[OFR2] ordered Rb0.5K0.5Cl (Fm-3m): calculated VBM–CBM gap = 4.98 eV
[EAM (force field)] FeCo3Pd2 (P3m1) (remark: without LO-TO splitting): highest-frequency Γ mode without LO–TO splitting = 287 cm⁻¹
[GGA-PBEsol] KTlCdSnTe4 (I222), (001) face, 12.7 Å film: E_vac − E_VBM = 5.39 eV
[r2SCAN+D3(BJ)-ATM] Ba3Sc2ZrO9 (P-3m1), Mg substitutional on Sc (Mg_Sc), 25% Mg: electronic density of states near the Fermi level (within about 0.4 eV) = 0.894 states/eV per atom
[r2SCAN+SOC] CaZr5N6 (C2/m), (010) face, 9.7 Å film (remark: doubtful: it includes the strain energy of another functional's geometry): specific surface energy = 3.20 J/m^2
[HSE] YSc2In3Se6 (C2/m), Cl substitutional on Se (Cl_Se) (site 1 of 2), 1 in 18 (remark: doubtful: the cells may differ in a second way, such as a distortion that only some of them made, so their differences needn't come from the stated change): calculated largest eigenvalue gap in the neighborhood of the Fermi level = 1.132 eV
[GGA-PBEsol] Fr2KYBr6 (Fm-3m), (110) face, 16.5 Å film: calculated smallest valence-to-conduction band gap at the same k-point = 3.994 eV
[r2SCAN+rVV10] HfRhNi2 (P4/mmm), neutral Rh vacancy, 32-atom cell, from the pure elements: E_form = 2.46 eV
[r²SCAN] Fe4Co3Pd (I4_1/amd), (110) face, 4.1 Å film: specific surface energy = 2.21 J/m^2
[HSE] MgLaAu4Zn2 (R-3m), neutral Mg vacancy (V_Mg), 32-atom cell: electronic density of states near the Fermi level (within about 0.4 eV) = 0.375 states/eV per atom
[PET-OMat-S (machine-learned potential)] ordered Hf0.75Ti0.25As (P3m1) (remark: without LO-TO splitting): highest-frequency Γ mode without LO–TO splitting = 270 cm⁻¹
[HISS] Ni7Ge2Si (I4/mmm), (100) face, 7.2 Å film: calculated VBM–CBM gap = 0.00 eV
[TM] NaAgF4 (I4/mcm), neutral Na vacancy (V_Na), 24-atom cell: calculated largest eigenvalue gap in the neighborhood of the Fermi level = 1.560 eV, calculated HOMO-LUMO energy gap ΔEHL = 0.000 eV
[r2SCAN+rVV10] PdSeS (P3m1): electronic density of states near the Fermi level (within about 0.4 eV) = 0.331 states/eV per atom
[r2SCAN+D3(BJ)-ATM] Ag2CdSiS2Se2 (C2), Ca substitutional on Ag (Ca_Ag), 1 in 8: calculated largest eigenvalue gap in the neighborhood of the Fermi level = 1.083 eV, calculated HOMO-LUMO energy gap ΔEHL = 0.000 eV
[HSE06+D3] In2Sb4Te9 (Cm): calculated smallest valence-to-conduction band gap at the same k-point = 0.737 eV, hole conductivity effective mass (directional harmonic mean) = 0.301 m_e